DFT results

* HgSnSe$_{2}$ [P4/mmm, no. 123]: SevenNet-l3i5 (machine-learned potential) (remark: without LO-TO splitting) top optical phonon 125 cm⁻¹
* LaPdAgGa$_{2}$ [I-4m2, no. 119]: PBEsol (remark: without LO-TO splitting) top optical phonon 209 cm⁻¹
* Ta$_{8}$MnMo [P-1, no. 2], at 2.5 GPa: PBEsol (remark: without LO-TO splitting) top optical phonon 236 cm⁻¹
* Hg4SSe2Te [Pmm2]: MACE-MPA-0 (machine-learned potential) (remark: without LO-TO splitting) top optical phonon 206 cm⁻¹
* SnCd$_{2}$SSe$_{2}$ [P3m1, no. 156]: MACE-MPA-0 (machine-learned potential) (remark: without LO-TO splitting) top optical phonon 201 cm⁻¹
* Cd$_{4}$Al [Immm, no. 71]: PBEsol (remark: without LO-TO splitting) top optical phonon 187 cm⁻¹
* ordered In$_{0.25}$Ga$_{0.5}$Al$_{0.25}$As [Pmm2, no. 25]: HSE06 (remark: without LO-TO splitting) top optical phonon 375 cm⁻¹
* ZnHOF [R3m], started as R3m: r²SCAN (remark: without LO-TO splitting) top optical phonon 3468 cm⁻¹
* MoPt2-type CrNi2 [Immm]: SevenNet-l3i5 (machine-learned potential) (remark: without LO-TO splitting) top optical phonon 268 cm⁻¹
* Pb4ZnS4Se [R3m]: r²SCAN (remark: without LO-TO splitting) top optical phonon 289 cm⁻¹
* LaCu$_{2}$Zn$_{2}$ [I4/mmm, no. 139], +3% biaxial strain in the (110) plane, other dimensions held: HSE06 (remark: without LO-TO splitting) top optical phonon 149 cm⁻¹
* ordered AgTa$_{0.5}$Nb$_{2.5}$O$_{8}$ [P1, no. 1]: SevenNet-0 (machine-learned potential) (remark: without LO-TO splitting) top optical phonon 852 cm⁻¹
* TiRh$_{2}$In [Fm-3m, no. 225]: PBEsol (remark: without LO-TO splitting) top optical phonon 205 cm⁻¹
* Y$_{2}$Ir$_{2}$Cu [Immm, no. 71], -4.5% uniaxial strain along [010], other dimensions held: MACE-MPA-0 (machine-learned potential) (remark: without LO-TO splitting) top optical phonon 221 cm⁻¹
* Pb5S2Se2Te [R3m], -2% uniaxial strain along [0001]: MACE-MPA-0 (machine-learned potential) (remark: without LO-TO splitting) top optical phonon 229 cm⁻¹
* germanium monoxide [Pmn2$_{1}$, no. 31]: r2SCAN+rVV10 (remark: without LO-TO splitting) top optical phonon 617 cm⁻¹
* MgMo2S4 [Fd-3m]: HSE06 (remark: without LO-TO splitting) top optical phonon 442 cm⁻¹
* Na$_{3}$WO$_{3}$F$_{3}$ [R3, no. 146], +2.4% uniaxial strain along [0001]: r²SCAN (remark: without LO-TO splitting) top optical phonon 933 cm⁻¹
* La$_{2}$Ag$_{2}$O$_{5}$ [C2/m, no. 12], -3% biaxial strain in the (100) plane: r²SCAN (remark: without LO-TO splitting) top optical phonon 608 cm⁻¹
* ordered Sc$_{0.25}$Ga$_{0.25}$Al$_{0.5}$N [P4mm, no. 99], at 6 GPa: PBEsol (remark: without LO-TO splitting) top optical phonon 762 cm⁻¹
* Cd2Zn2STe3 [Pm], on the lattice of Hg2Zn2STe3: PBEsol (remark: without LO-TO splitting) top optical phonon 246 cm⁻¹
* CoNiAgIr [Pmm2, no. 25], +0.5% uniaxial strain along [010]: SevenNet-l3i5 (machine-learned potential) (remark: without LO-TO splitting) top optical phonon 262 cm⁻¹
* half-Heusler MgPtSb [F-43m]: LDA (remark: without LO-TO splitting) top optical phonon 230 cm⁻¹
* MgYAuGa [F-43m, no. 216], +2% uniaxial strain along [110], other dimensions held: MACE-MPA-0 (machine-learned potential) (remark: without LO-TO splitting) top optical phonon 189 cm⁻¹